Computed values

According to r²SCAN+rVV10, the reaction MoCl5 → MoCl4* + Cl* on amorphous SiO2 bearing 4.1 fluorine atoms per square nanometer (A = 1.45 nm² per cell) (remark: one patch of a glass that a learned potential made; the slab has a lower form) has a partial charge of the reacting Si atom at the transition state from Bader analysis of 3.24 e, a partial charge of the reacting O atom at the transition state from Bader analysis of -1.48 e, a partial charge of the reacting Mo atom at the transition state from Bader analysis of 2.13 e and a partial charge of the reacting Cl atom at the transition state from Bader analysis of -0.56 e. At the DFT (r2SCAN) level, a Zn atom (bonded to 4 O at 1.87 to 2.09 Å) in a-InGaZnO4 obtained at a quenching rate of 3 K ps⁻¹ (melt-quench model no. 8, without defects) (remark: such values missed their lab check; a learned potential made the glass) shows a ⁶⁷Zn quadrupole coupling constant (C_Q) of 22.7 MHz and an electric field gradient asymmetry parameter of 0.60.